Computed values

crystal	space group	theory	remark	formation enthalpy [eV/atom]
SnNbO4	R-3m, No. 166	SevenNet-l3i5 (machine-learned potential)	-	-1.9
SnTaTe4	P2/m, No. 10	r2SCAN	doubtful: it includes the strain energy of another functional's geometry	-0.3